{"formula": "GeBi2Te4", "case": "free-standing 2D crystal, biaxial in-plane strain ε = +2%", "xc": "PET-OMat-S (machine-learned potential)", "energy relative to the unstrained cell [meV/atom]": 4.288, "mean in-plane stress, positive in tension [N/m]": 1.439}
{"formula": "Mn2Pt3Ni3", "sg": "P63/mmc", "xc": "GGA-PBE", "largest spin moment on one atom [μB]": 3.510}
{"formula": "AgBiO2", "sg": "R-3m, No. 166", "case": "(0001) in-plane biaxial strain of +1.5%", "xc": "GGA-PBE", "electron effective mass [electron masses]": 0.46}
{"formula": "SnGeBi2Te5", "sg": "R3m", "xc": "r²SCAN", "hole mass (harmonic mean over directions) [m_e]": 0.534}
{"formula": "Cr2SeTe", "sg": "Amm2", "xc": "GGA-PBEsol", "lattice constant a [Å]": 6.038, "lattice constant b [Å]": 3.881, "lattice constant c [Å]": 6.578, "density [g/cm³]": 6.691, "mean distance to the nearest neighbour [Å]": 2.628, "shortest distance from Cr to its first shell of neighbours [Å]": 2.588}
{"formula": "tetragonal lithium indium oxide", "xc": "SCAN", "volume [Å³ per atom]": 11}
{"formula": "MgCdZn2O4", "sg": "P3m1, No. 156", "case": "P3m1 site ordering, fraction of unlike pairs = 30%", "xc": "DFT-LDA", "energy relative to the P3m1 order with 20% unlike pairs [meV/atom]": -4.293}
{"formula": "BaSrHf2O6", "sg": "P4/mmm", "xc": "GGA-PBEsol", "remark": "doubtful", "hole mass (harmonic mean over directions) [m_e]": 1.184}
{"formula": "niobium disulfide", "case": "free-standing 2D crystal", "xc": "GFN1-xTB (tight binding)", "density of states within about 0.2 eV of the Fermi level [states/eV per atom]": 1.173}
{"formula": "NbWS2Te2", "sg": "P3m1, No. 156", "case": "uniaxially strained by +3% along [11-20], zero transverse strain", "xc": "PBE+D3(BJ)", "mean distance to the nearest neighbour [Å]": 2.540, "shortest distance from Te to its first shell of neighbours [Å]": 2.720, "longest distance from Te to its first shell of neighbours [Å]": 2.796}
{"formula": "zinc-blende CdS", "sg": "F-43m", "case": "at 3 GPa", "xc": "DFT-LDA", "remark": "doubtful: it includes the strain energy of another functional's geometry", "enthalpy relative to the wurtzite structure [meV/atom]": 0.710}
{"formula": "chalcostibite-type copper antimony diselenide", "case": "(010) in-plane biaxial strain of -1.2%", "xc": "GGA-PBE", "calculated band gap [eV]": 0.5, "experiment": "unstrained CuSbSe2 (Pnma): optical gap = 1.05 eV"}